Formula	Symmetry	System	Theory	Result
Mo3Ir2Ni	P-6m2	-	HSE06	bulk modulus 309 GPa
Ni3O4 (nickel oxide)	Cmmm, no. 65	-1.5% biaxial strain in the (001) plane	r2SCAN	lattice constant a 5.743 Å; lattice constant b 7.771 Å; lattice constant c 2.895 Å; density 6.172 g/cm³; mean distance to the nearest neighbour 1.901 Å; shortest distance from O to its first shell of neighbours 1.863 Å
Ag-Au-In compound AgAu3In	P-1, no. 2	-	PBEsol	energy of formation -0.1 eV/atom
C4H12I4N2	P-1, no. 2	at 8 GPa	vdW-DF-cx	computed band gap 1.3 eV